DFT results

When PF5 adsorbed on α-cristobalite SiO2(101) with 4.9 single silanols per nm² (coverage 0.61 per nm², reacted: split into POHF4 (with OH from the surface, unbound) and F (on Si), 1 P-F bond opened) is calculated with r2SCAN+rVV10 (remark: this method missed its lab check; other products may be lower), the reaction energy for chemisorption from the gas, with reaction at the surface (negative = exothermic) is -1.12 eV.
We ran RPBE-D3//r2SCAN+rVV10 on InMe3 adsorbed on Si0.5Ge0.5(100)-(2×1), with one Cl on each dimer atom (coverage 0.82 per nm², reacted: split into InCH3Cl (with Cl from the surface, on Si) and C2H6 (unbound), 2 In-C bonds opened and 1 C-C bond formed) (remark: not checked against measurements; one random arrangement of the alloy; other products may be lower) and found that its reaction energy for chemisorption from the gas, with reaction at the surface (negative = exothermic) is -1.75 eV.
When HCOOH on an unpassivated Si(100) wafer surface, p(2×2) with buckled dimers (coverage 0.85 per nm², reacted: split into CHO2 (on Si) and H (on Si), 1 O-H bond opened) is calculated with HSE06-D3//r2SCAN+rVV10 (remark: the same calculation in r2SCAN+rVV10 missed its lab check; other products may be lower), the reaction energy for chemisorption from the gas, with reaction at the surface (negative = exothermic) is -2.54 eV.
When SiMe3(NEt2) adsorbed on hydroxylated anatase TiO2(001), with 4.7 terminal OH per nm² (coverage 0.78 per nm², reacted: SiC7H20N (with H from the surface, unbound)) is calculated with RPBE-D3//r2SCAN+rVV10 (remark: not checked against measurements; the real surface's reconstruction is left out; other products may be lower), the reaction energy for chemisorption from the gas, with reaction at the surface (negative = exothermic) is -1.38 eV.